Calculated properties

* orthorhombic CaZrO3(010) with an orthorhombic FeP2(101) overlayer: r2SCAN+rVV10 W_sep 1.71 J/m^2, shortest nearest-neighbour distance across the interface 1.70 Å, interfacial dipole 1.44 eV
* eulytite-type Bi4Ge3O12(110) with an orthorhombic Ca2Si(011) overlayer: r2SCAN+rVV10 W_sep 2.30 J/m^2, shortest nearest-neighbour distance across the interface 2.18 Å, interfacial dipole -1.92 eV
* monoclinic LuNbO4(010) with a NiAs-type RhTe(10-11) overlayer: r2SCAN+rVV10 (remark: this method failed a lab check: work of separation) W_sep 0.46 J/m^2
* V(110) on PtSi(011) (MnP structure): r2SCAN+rVV10 (remark: this method failed its lab check) W_sep 3.88 J/m^2, adhesion work (no more than twice the surface energy of the metal) 3.88 J/m^2, equilibrium wetting angle θ_eq 71 °
* monoclinic MgWO4(010) with an orthorhombic Na2PtO2(001) overlayer: r2SCAN+rVV10 W_sep 0.83 J/m^2, shortest nearest-neighbour distance across the interface 2.23 Å, interfacial dipole -1.74 eV
* cubic HfO2(110) with a cubic LaNi2(110) overlayer: r2SCAN+rVV10 (remark: this method failed a lab check: work of separation) W_sep 1.97 J/m^2
* Rh(001) on Sr2TiO4(001) (K2NiF4 structure): r2SCAN+rVV10 (remark: this method failed a lab check: a work of adhesion's change between two substrates) W_sep 1.32 J/m^2, adhesion work (no more than twice the surface energy of the metal) 1.32 J/m^2, equilibrium wetting angle θ_eq 125 °
* Pm-3m RbAu(100) on P4/nmm CaHCl(001): r2SCAN+rVV10 W_sep 0.22 J/m^2, shortest nearest-neighbour distance across the interface 3.03 Å, interfacial dipole -0.03 eV
* Pm-3m ErMg(110) on Fm-3m KCl(100): r2SCAN+rVV10 (remark: this method failed a lab check: work of separation) W_sep 0.30 J/m^2
* tetragonal Cr5B3(112) with a hexagonal La(0001) overlayer: r2SCAN+rVV10 W_sep 3.64 J/m^2, shortest nearest-neighbour distance across the interface 2.61 Å, Φ(La) − Φ(Cr5B3) -1.63 eV
* I4/mmm WSi2(101) on Imma SiB3(010): r2SCAN+rVV10 (remark: this method failed a lab check: work of separation) W_sep 2.84 J/m^2
* P42/mnm MgF2(101) on Pnma GeS(100): r2SCAN+rVV10 W_sep 0.28 J/m^2, shortest nearest-neighbour distance across the interface 2.89 Å, interfacial dipole 0.08 eV
* Ru(0001)/AlF3(01−12) interface: r2SCAN+rVV10 (remark: this method failed a lab check: a work of adhesion's change between two substrates) W_sep 0.58 J/m^2, adhesion work (no more than twice the surface energy of the metal) 0.58 J/m^2, equilibrium wetting angle θ_eq 145 °
* orthorhombic BaTiO3(100) with an InSe(0001) [P-6m2] overlayer: r2SCAN+rVV10 W_sep 0.34 J/m^2, shortest nearest-neighbour distance across the interface 3.04 Å, interfacial dipole -0.16 eV
* monoclinic ScAl3N4(010) [wurtzite (11-20)] with a cubic YMg(100) overlayer: r2SCAN+rVV10 (remark: this method failed a lab check: work of separation) W_sep 2.17 J/m^2
* orthorhombic NdRhO3(100) with a hexagonal TaB2(10-11) overlayer: r2SCAN+rVV10 (remark: this method failed a lab check: work of separation) W_sep 2.87 J/m^2
* Al(001)/polar orthorhombic hafnia-type ZrO2(100) interface: r2SCAN+rVV10 (remark: this method failed its lab check) W_sep 1.22 J/m^2, adhesion work (no more than twice the surface energy of the metal) 1.22 J/m^2, equilibrium wetting angle θ_eq 89 °
* NiAl(110)/WSi-ended W5Si3(110) interface: r2SCAN+rVV10 W_sep 3.79 J/m^2, adhesion work (no more than twice the surface energy of the metal) 3.79 J/m^2, equilibrium wetting angle θ_eq 26 °, interface distance d_int 1.86 Å
* P63/mmc Co(0001) on R-3m RbNdSe2(0001): r2SCAN+rVV10 (remark: this method failed a lab check: work of separation) W_sep 0.35 J/m^2
* tetragonal Si3Ge(112) [diamond structure (110)] with a tetragonal InGaSb2(100) [zincblende (110)] overlayer: r2SCAN+rVV10 W_sep 1.48 J/m^2, shortest nearest-neighbour distance across the interface 2.39 Å, interfacial dipole -0.50 eV
* Fm-3m ThO2(110) on C2/c ZrMo2O8(001): r2SCAN+rVV10 W_sep 1.20 J/m^2, shortest nearest-neighbour distance across the interface 1.88 Å, interfacial dipole -2.46 eV
* Re(0001)/InTaO4(−111) interface: r2SCAN+rVV10 (remark: this method failed a lab check: a work of adhesion's change between two substrates) W_sep 1.62 J/m^2, adhesion work (no more than twice the surface energy of the metal) 1.62 J/m^2, equilibrium wetting angle θ_eq 120 °
* I-43m Ca4Al6O13(100) on F-43m GaN(100): r2SCAN+rVV10 W_sep 2.32 J/m^2, shortest nearest-neighbour distance across the interface 1.81 Å, interfacial dipole -1.20 eV
* bcc W(110) with a cubic RuAl(110) overlayer: r2SCAN+rVV10 W_sep 5.39 J/m^2, shortest nearest-neighbour distance across the interface 2.44 Å, Φ(RuAl) − Φ(W) -0.17 eV